DFT results

Within HSE06 on r2SCAN+rVV10 geometries, polar orthorhombic (Pca21) Hf0.5Zr0.5O2 with La on 12.5% of the cation sites and compensating vacancies on 3.12% of the O sites ((111) film at +2% biaxial strain, one quasi-random Hf14Zr14La4O62 cell, uniform polarization reversal with oxygen crossing the cation planes, through Pbcm) (remark: not checked against measurements; the polar phase is strongly distorted; includes an atom's hop to another site) is found to have a polarization switching barrier of 202.0 meV per formula unit.
Within DFT-PBEsol, the polar Pca2₁ phase of ZrO₂ with 3.12 cat.% Zn and compensating vacancies on 1.56% of O sites ((111) epitaxial film, +2% biaxial strain, alloy modeled by one Zr₃₁ZnO₆₃ SQS, polarization reversal of 32 formula units along the lowest path found without constraints) (remark: not checked against measurements) is found to have a polarization switching barrier of 9.3 meV per formula unit.
Within HSE06 on r2SCAN+rVV10 geometries, polar orthorhombic (Pca21) Hf0.5Zr0.5O2 with Ga on 3.12% of the cation sites and P on 3.12% of the cation sites (stress-free, one quasi-random Hf15Zr15GaPO64 cell, uniform polarization reversal with the polar and spacer layers swapping roles) (remark: not checked against measurements; may be too low, as this method's own top may lie elsewhere; another path to the same state is lower) is found to have a polarization switching barrier of 39.9 meV per formula unit.
Within HSE06 on r2SCAN+rVV10 geometries, the polar Pca2₁ phase of HfO₂ with 6.25 cat.% Y and compensating vacancies on 1.56% of O sites (+2% biaxially strained (001) film, disorder represented by a single Hf₃₀Y₂O₆₃ SQS, concerted polarization flip, polar and spacer layers exchanging roles) (remark: not checked against measurements; the path passes a structure below both polar states; probably an upper bound; may be too low, as this method's own top may lie elsewhere) is found to have a polarization switching barrier of 9.6 meV per formula unit.
orthorhombic Pca2₁ ZrO₂ ((011) film, biaxial strain ε = +2%, uniform switching, spacer layer becoming polar and polar layer becoming spacer) was studied in HSE06 on r2SCAN+rVV10 geometries (remark: not checked against measurements), where its polarization switching barrier equals 42.3 meV per formula unit.
wurtzite-type AlN with calcium substituted on 16.7% and zirconium on 16.7% of the cation sites ((0001) epitaxial film, +1% biaxial strain, alloy modeled by one Al₃₂Ca₈Zr₈N₄₈ SQS, polarization reversal of 48 formula units along the lowest path found without constraints) was studied in HSE06 on r2SCAN+rVV10 geometries (remark: not checked against measurements), where its polarization switching barrier equals 40.1 meV per formula unit.
the polar Pca2₁ phase of Hf₀.₅Zr₀.₅O₂ with 6.25 cat.% Ca and compensating vacancies on 3.12% of O sites ((001) epitaxial film, 0% biaxial strain, alloy modeled by one Hf₁₅Zr₁₅Ca₂O₆₂ SQS, polarization reversal of 32 formula units along the lowest path found without constraints) was studied in HSE06 on r2SCAN+rVV10 geometries (remark: not checked against measurements; the path passes a structure below both polar states), where its polarization switching barrier equals 32.1 meV per formula unit.
Within HSE06 on r2SCAN+rVV10 geometries, polar orthorhombic Hf₀.₅Zr₀.₅O₂ (space group Pca2_1) with 6.25% of the cations replaced by Sc and 3.12% of the anions replaced by Cl (unstressed, one Hf₁₅Zr₁₅Sc₂O₆₂Cl₂ SQS, uniform polarization inversion, polar → tetragonal → reversed polar) (remark: not checked against measurements; the tetragonal structure is distorted) is found to have a polarization switching barrier of 71.9 meV per formula unit.
La/W co-substituted Pca2₁ Hf₀.₅Zr₀.₅O₂ (La on 6.25% of cation sites, W on 3.12% of cation sites) (unstressed, one Zr₁₅Hf₁₄La₂WO₆₄ SQS, uniform polarization inversion, polar → tetragonal → reversed polar) was studied in DFT-PBEsol (remark: not checked against measurements), where its polarization switching barrier equals 35.3 meV per formula unit, its energy offset of the reversed-polarization state from the starting state, without dopant migration equals -8.9 meV per formula unit and its Psp (half the switching charge along c) equals 51.3 μC cm⁻².
Within r2SCAN+rVV10, non-centrosymmetric orthorhombic Pca21 HfO₂ with Se on 3.12% of the anion positions (uniform P → −P switching, polar ↔ spacer layer conversion, unstressed Hf₃₂O₆₂Se₂ cell) (remark: not checked against measurements) is found to have a polarization switching barrier of 97.0 meV per formula unit, an energy offset of the reversed-polarization state from the starting state, without dopant migration of 48.6 meV per formula unit and a Psp (half the switching charge along c) of 57.6 μC cm⁻².
the polar Pca2₁ phase of HfO₂ with 6.25 cat.% Ca and compensating vacancies on 3.12% of O sites (ε = +2% (biaxial), (111) film, Hf₃₀Ca₂O₆₂ SQS supercell, uniform P reversal along the tetragonal-mediated path) was studied in r2SCAN+rVV10 (remark: not checked against measurements; the tetragonal structure is distorted), where its polarization switching barrier equals 39.4 meV per formula unit, its energy offset of the reversed-polarization state from the starting state, without dopant migration equals 33.4 meV per formula unit, its Psp (half the switching charge along c) equals 38.7 μC cm⁻² and its spontaneous polarization along the film normal equals 21.9 μC cm⁻².
polar orthorhombic Hf₀.₅Zr₀.₅O₂ (space group Pca2_1) with 6.25% of the cations replaced by La and 3.12% of the anions replaced by H (0 GPa, one Hf₁₅Zr₁₅La₂O₆₂H₂ quasirandom supercell, lowest of the unconstrained ferroelectric switching paths found, 32 formula units) was studied in DFT-r2SCAN (remark: not checked against measurements), where its polarization switching barrier equals 44.4 meV per formula unit.
polar orthorhombic (Pca21) Hf0.5Zr0.5O2 with Sr on 6.25% of the cation sites and compensating vacancies on 3.12% of the O sites ((001) film at 0% biaxial strain, one quasi-random Hf15Zr15Sr2O62 cell, lowest unconstrained path found for polarization reversal in 32 formula units) was studied in DFT-r2SCAN (remark: not checked against measurements), where its polarization switching barrier equals 30.0 meV per formula unit.
polar orthorhombic (Pca21) HfO2 with In on 6.25% of the cation sites and compensating vacancies on 1.56% of the O sites ((111) film at -2% biaxial strain, one quasi-random Hf30In2O63 cell, uniform polarization reversal with oxygen crossing the cation planes, through Pbcm) was studied in DFT-PBEsol (remark: not checked against measurements), where its polarization switching barrier equals 158.5 meV per formula unit, its energy offset of the reversed-polarization state from the starting state, without dopant migration equals 9.2 meV per formula unit and its Psp (half the switching charge along c) equals 66.8 μC cm⁻².
Within DFT (LDA), the polar Pca2₁ phase of ZrO₂ with 6.25 cat.% Lu and compensating vacancies on 1.56% of O sites (0% biaxially strained (001) film, disorder represented by a single Zr₃₀Lu₂O₆₃ SQS, concerted polarization flip, polar and spacer layers exchanging roles) (remark: not checked against measurements) is found to have a polarization switching barrier of 32.9 meV per formula unit, an energy offset of the reversed-polarization state from the starting state, without dopant migration of 15.1 meV per formula unit and a Psp (half the switching charge along c) of 50.9 μC cm⁻².
Within r2SCAN+rVV10, polar orthorhombic (Pca21) Hf0.5Zr0.5O2 with Ga on 12.5% of the cation sites and compensating vacancies on 3.12% of the O sites ((001) film at +2% biaxial strain, one quasi-random Hf14Zr14Ga4O62 cell, lowest unconstrained path found for polarization reversal in 32 formula units) (remark: not checked against measurements; the polar phase is strongly distorted) is found to have a polarization switching barrier of 67.5 meV per formula unit.
wurtzite-type AlN with zinc substituted on 16.7% and hafnium on 16.7% of the cation sites ((0001) film, +1% biaxial strain, Al₃₂Zn₈Hf₈N₄₈ SQS cell, homogeneous polarization switching via the h-BN-like structure) was studied in HSE06 on r2SCAN+rVV10 geometries (remark: not checked against measurements), where its polarization switching barrier equals 261.7 meV per formula unit.
Within r2SCAN+rVV10, Si/Ce co-substituted Pca2₁ Hf₀.₅Zr₀.₅O₂ (Si on 3.12% of cation sites, Ce on 3.12% of cation sites) (unstressed, one Hf₁₅Zr₁₅SiCeO₆₄ SQS, uniform polarization inversion, polar → tetragonal → reversed polar) (remark: not checked against measurements; the tetragonal structure is distorted) is found to have a polarization switching barrier of 34.5 meV per formula unit, an energy offset of the reversed-polarization state from the starting state, without dopant migration of -3.0 meV per formula unit and a Psp (half the switching charge along c) of 48.6 μC cm⁻².
Within DFT (LDA), polar o-Hf₀.₂₅Zr₀.₇₅O₂ with 6.25% of the cations replaced by Ti (0 GPa, one Zr₂₃Hf₇Ti₂O₆₄ quasirandom supercell, lowest of the unconstrained ferroelectric switching paths found, 32 formula units) (remark: not checked against measurements; may be too low; the saddle is unconfirmed) is found to have a polarization switching barrier of 37.1 meV per formula unit.
Within r2SCAN+rVV10, wurtzite AlN with Sr on 12.5% of the cation sites and Si on 12.5% of the cation sites (stress-free, one quasi-random Al36Sr6Si6N48 cell, lowest unconstrained path found for polarization reversal in 48 formula units) (remark: not checked against measurements) is found to have a polarization switching barrier of 58.9 meV per formula unit.
Within DFT-r2SCAN, polar orthorhombic (Pca21) HfO2 with Gd on 6.25% of the cation sites and compensating vacancies on 1.56% of the O sites ((001) film at -1% biaxial strain, one quasi-random Hf30Gd2O63 cell, uniform polarization reversal through the tetragonal structure) (remark: not checked against measurements; the tetragonal structure is distorted) is found to have a polarization switching barrier of 75.0 meV per formula unit, an energy offset of the reversed-polarization state from the starting state, without dopant migration of 24.8 meV per formula unit and a Psp (half the switching charge along c) of 50.2 μC cm⁻².
Within DFT-r2SCAN, wurtzite BeO alloyed with Zn at 16.7% of the cation sites (0 GPa, one Be₄₀Zn₈O₄₈ quasirandom supercell, spatially uniform +P to −P switching through P6_3/mmc) (remark: not checked against measurements) is found to have a polarization switching barrier of 243.3 meV per formula unit and an energy offset of the reversed-polarization state from the starting state, without dopant migration of 0.3 meV per formula unit.
Within HSE06 on r2SCAN+rVV10 geometries, wurtzite AlN with B on 4.17% of the cation sites and Lu on 4.17% of the cation sites (stress-free, one quasi-random Al44B2Lu2N48 cell, lowest unconstrained path found for polarization reversal in 48 formula units) (remark: not checked against measurements) is found to have a polarization switching barrier of 76.8 meV per formula unit.
Within HSE06 on r2SCAN+rVV10 geometries, Mg/Nb co-substituted Pca2₁ ZrO₂ (Mg on 6.25% of cation sites, Nb on 12.5% of cation sites) (unstressed, one Zr₂₆Nb₄Mg₂O₆₄ SQS, uniform polarization inversion, polar → tetragonal → reversed polar) (remark: not checked against measurements) is found to have a polarization switching barrier of 27.0 meV per formula unit.
Within HSE06 on r2SCAN+rVV10 geometries, La/P co-substituted Pca2₁ Hf₀.₅Zr₀.₅O₂ (La on 3.12% of cation sites, P on 3.12% of cation sites) (stress-free, single Hf₁₅Zr₁₅LaPO₆₄ special quasirandom structure, collective polarization reversal through the Pbcm intermediate with oxygen crossing the cation planes) (remark: not checked against measurements) is found to have a polarization switching barrier of 182.3 meV per formula unit.
the polar Pca2₁ phase of Hf₀.₅Zr₀.₅O₂ with 3.12 cat.% Sr and compensating vacancies on 1.56% of O sites (0% biaxially strained (111) film, disorder represented by a single Zr₁₆Hf₁₅SrO₆₃ SQS, concerted polarization flip, polar and spacer layers exchanging roles) was studied in HSE06 on r2SCAN+rVV10 geometries (remark: not checked against measurements), where its polarization switching barrier equals 55.0 meV per formula unit.
Within DFT-r2SCAN, polar orthorhombic (Pca21) ZrO2 with Mg on 3.12% of the cation sites and Mo on 3.12% of the cation sites (stress-free, one quasi-random Zr30MgMoO64 cell, uniform polarization reversal through the tetragonal structure) (remark: not checked against measurements) is found to have a polarization switching barrier of 25.1 meV per formula unit, an energy offset of the reversed-polarization state from the starting state, without dopant migration of -2.0 meV per formula unit and a Psp (half the switching charge along c) of 49.5 μC cm⁻².
Within HSE06 on r2SCAN+rVV10 geometries, polar orthorhombic (Pca21) HfO2 with Sc on 6.25% of the cation sites and compensating vacancies on 1.56% of the O sites ((111) film at -2% biaxial strain, one quasi-random Hf30Sc2O63 cell, uniform polarization reversal through the tetragonal structure) (remark: not checked against measurements; the tetragonal structure is no minimum here, so the path may pass by others) is found to have a polarization switching barrier of 45.4 meV per formula unit.
Within r2SCAN+rVV10, wurtzite-type AlN with zinc substituted on 16.7% and zirconium on 16.7% of the cation sites ((0001) film, +3% biaxial strain, Al₃₂Zn₈Zr₈N₄₈ SQS cell, homogeneous polarization switching via the h-BN-like structure) (remark: not checked against measurements) is found to have a polarization switching barrier of 150.8 meV per formula unit, an energy offset of the reversed-polarization state from the starting state, without dopant migration of -6.8 meV per formula unit and a Psp (half the switching charge along c) of 101.6 μC cm⁻².
polar orthorhombic ZrO₂ (space group Pca2_1) with 3.12% of the cations replaced by Y and 1.56% of the anions replaced by H (0 GPa, one Zr₃₁YO₆₃H quasirandom supercell, lowest of the unconstrained ferroelectric switching paths found, 32 formula units) was studied in HSE06 on r2SCAN+rVV10 geometries (remark: not checked against measurements; its saddle is one of uniform reversal), where its polarization switching barrier equals 37.6 meV per formula unit.
polar orthorhombic (Pca21) Hf0.5Zr0.5O2 with Gd on 12.5% of the cation sites and compensating vacancies on 3.12% of the O sites ((001) film at -2% biaxial strain, one quasi-random Hf14Zr14Gd4O62 cell, uniform polarization reversal with oxygen crossing the cation planes, through Pbcm) was studied in DFT-PBEsol (remark: not checked against measurements), where its polarization switching barrier equals 170.8 meV per formula unit, its energy offset of the reversed-polarization state from the starting state, without dopant migration equals 25.7 meV per formula unit and its Psp (half the switching charge along c) equals 71.1 μC cm⁻².
polar orthorhombic (Pca21) HfO2 with Sc on 6.25% of the cation sites and V on 6.25% of the cation sites (stress-free, one quasi-random Hf28Sc2V2O64 cell, uniform polarization reversal through the tetragonal structure) was studied in DFT-PBEsol (remark: not checked against measurements; the tetragonal structure is distorted), where its polarization switching barrier equals 33.5 meV per formula unit, its energy offset of the reversed-polarization state from the starting state, without dopant migration equals -0.4 meV per formula unit and its Psp (half the switching charge along c) equals 46.0 μC cm⁻².